{"formula": "AuIn3Zr2", "sg": "R-3m", "case": "cell parameters taken from Zr2AuAl3", "xc": "DFT (PBEsol)", "optical reflectance for 589 nm light [%]": 48.12, "n at 589 nm": 3.069, "extinction coefficient at 589 nm": 2.666, "n at 193 nm": 1.476, "extinction coefficient at 193 nm": 2.752}
{"formula": "Br3Cl2GeIRb2", "sg": "P1", "xc": "HSE06 hybrid DFT", "optical reflectance for 589 nm light [%]": 12.32, "n at 589 nm": 1.986, "extinction coefficient at 589 nm": 0.379, "n at 193 nm": 2.274, "extinction coefficient at 193 nm": 0.933}
{"formula": "Al2As3In4Sb3", "sg": "P-4m2", "case": "(001)-plane biaxial strain: -2.4%", "xc": "DFT (PBEsol)", "optical reflectance for 589 nm light [%]": 40.48, "n at 589 nm": 4.149, "n at 193 nm": 0.842, "extinction coefficient at 193 nm": 2.142}
{"formula": "zinc oxide (ZnO)", "sg": "P3m1", "case": "(0001)-plane biaxial strain: +1.2%", "observed": "unstrained ZnO (zincite, P63mc): refractive index 2.013 (at 589 nm)", "xc": "HSE06 hybrid DFT", "optical reflectance for 589 nm light [%]": 11.74, "n at 589 nm": 2.043, "extinction coefficient at 589 nm": 0.000, "n at 193 nm": 1.895, "extinction coefficient at 193 nm": 0.349}
{"formula": "Au", "sg": "Fm-3m", "case": "-0.75% biaxial strain in the (111) plane", "observed": "unstrained Au (Fm-3m): refractive index 0.21 (at 600 nm, 298 K, bulk sample)", "xc": "DFT (PBEsol)", "remark": "doubtful: two programs disagree under PBEsol", "optical reflectance for 589 nm light [%]": 65.60, "n at 589 nm": 1.034, "extinction coefficient at 589 nm": 2.808, "n at 193 nm": 1.595}
{"formula": "Ga3NbTa4", "sg": "I4/mmm", "xc": "LAK", "optical reflectance for 589 nm light [%]": 54.69, "n at 589 nm": 3.253, "n at 193 nm": 1.914, "extinction coefficient at 193 nm": 2.397}
{"formula": "MnP-type ruthenium monophosphide", "case": "under 8 GPa pressure", "xc": "DFT (PBEsol)", "optical reflectance for 589 nm light [%]": 46.27, "n at 589 nm": 3.937, "extinction coefficient at 589 nm": 2.222, "n at 193 nm": 2.584, "extinction coefficient at 193 nm": 2.713}
{"formula": "Sc2In2Sb3F3", "sg": "C2", "xc": "DFT (PBEsol)", "remark": "doubtful: it relaxed to a cell whose proportions differ from the given one's by over 8%", "optical reflectance for 589 nm light [%]": 51.13, "n at 589 nm": 3.374, "extinction coefficient at 589 nm": 2.913, "n at 193 nm": 0.857, "extinction coefficient at 193 nm": 1.527}
{"formula": "AgMg4Pd2Pt", "sg": "R-3m", "xc": "r2SCAN meta-GGA", "optical reflectance for 589 nm light [%]": 70.21, "n at 589 nm": 1.139, "extinction coefficient at 589 nm": 3.273, "extinction coefficient at 193 nm": 1.303}
{"formula": "CoCu2La2NiSi4", "sg": "P4mm", "case": "(110)-plane biaxial strain: +3%", "xc": "r2SCAN meta-GGA", "optical reflectance for 589 nm light [%]": 45.86, "n at 589 nm": 2.424, "extinction coefficient at 589 nm": 2.487, "n at 193 nm": 1.713, "extinction coefficient at 193 nm": 2.214}
{"formula": "MgAl2O4 spinel", "sg": "Fd-3m", "observed": "refractive index 1.717 (spinel, at 589 nm, natural)", "xc": "HSE06+BSE", "optical reflectance for 589 nm light [%]": 7.813, "n at 589 nm": 1.776}
{"formula": "body-centered tetragonal indium", "case": "[001] axis strained by +3%, remaining dimensions unchanged", "observed": "unstrained In (I4/mmm): refractive index 1 (at 488 nm)", "xc": "AM05", "optical reflectance for 589 nm light [%]": 88.15, "n at 589 nm": 1.099, "extinction coefficient at 589 nm": 5.719, "n at 193 nm": 0.129, "extinction coefficient at 193 nm": 1.720}
{"formula": "B2 RuTi", "case": "+2.25% [110]/[001] shear strain", "xc": "r2SCAN meta-GGA", "optical reflectance for 589 nm light [%]": 59.53, "n at 589 nm": 5.681, "extinction coefficient at 589 nm": 3.393, "n at 193 nm": 0.844, "extinction coefficient at 193 nm": 2.864}
{"formula": "Ag3Nb", "sg": "P4/nmm", "case": "-1.5% strain applied along the [001] axis", "xc": "r2SCAN meta-GGA", "optical reflectance for 589 nm light [%]": 67.39, "n at 589 nm": 2.102, "extinction coefficient at 589 nm": 4.019, "n at 193 nm": 1.040, "extinction coefficient at 193 nm": 1.788}
{"formula": "Hg3BiI3", "sg": "Pm", "xc": "r2SCAN meta-GGA", "optical reflectance for 589 nm light [%]": 27.48, "n at 589 nm": 2.995, "extinction coefficient at 589 nm": 0.748, "n at 193 nm": 1.625, "extinction coefficient at 193 nm": 1.512}
{"formula": "AlMn4Ti", "sg": "F-43m", "xc": "DFT-LDA", "optical reflectance for 589 nm light [%]": 70.21, "n at 589 nm": 3.243, "extinction coefficient at 589 nm": 5.054, "n at 193 nm": 1.092, "extinction coefficient at 193 nm": 2.175}